Computed values

compound & system & method & remark & result \\
\hline
hydroxylated monoclinic HfO2(001), with 7.6 bridging OH per nm², after adding 7.6 HF per nm² & one impact of a neutral 25 eV Ar atom, perpendicular incidence, path 1.80 Å from H lying 0.1 Å above the top and 0.96 Å from F lying 0.9 Å below the top, slab temperature 0 K & RPBE on r2SCAN geometries & not checked against measurements; a longer run might end differently; one trajectory, not a mean & total-energy difference, final state (relaxed slab, departed species at rest) minus initial state (undisturbed slab, free projectile) 0.46 eV \\
Mo(110), with half a layer of O in threefold hollows (2×1) & one impact of a neutral 50 eV Ar atom, incident at 30° from the normal, on a line that passes 0.18 Å from Mo at the top and 1.82 Å from O 1.1 Å above the top, slab at 0 K & PBEsol on r2SCAN geometries & not checked against measurements; one trajectory, not a mean & total-energy difference, final state (relaxed slab, departed species at rest) minus initial state (undisturbed slab, free projectile) 0.34 eV \\
H-terminated Si(110) (one H per surface Si atom) & one impact of a neutral 25 eV Ar atom, straight down the normal, aimed 1.30 Å off the H atom sitting 1.2 Å above the top and 1.31 Å off the Si atom at the top, slab at 0 K & r2SCAN+rVV10 on r2SCAN geometries & not checked against measurements; one trajectory, not a mean & total-energy difference, final state (relaxed slab, departed species at rest) minus initial state (undisturbed slab, free projectile) 4.00 eV \\
α-quartz SiO2(0001) with 9.7 geminal silanols per nm², after adding 2.8 HF per nm² & one impact of a neutral 50 eV Ar atom, incident along the normal, on a line that passes 1.49 Å from H 2.4 Å above the top and 1.65 Å from O 1.6 Å above the top, slab at 0 K & RPBE on r2SCAN geometries & not checked against measurements; a longer run might end differently; one trajectory, not a mean & lasting energy change of the relaxed slab holding the Ar and whatever left it, at rest, relative to the untouched slab and the free projectile 2.31 eV \\